First-principles data

Compound; Space group; Case; Theory; Result
tantalum vanadium oxide (TaVO5); P21/m; (010) face, 9.3 Å thick layer; r2SCAN+rVV10; electron affinity 5.2 eV
gallium aluminum nitride (Ga5AlN6); P3m1; -; DFT-LDA; "computed widest gap near the Fermi level 2.225 eV; computed gap between filled and empty levels 2.225 eV"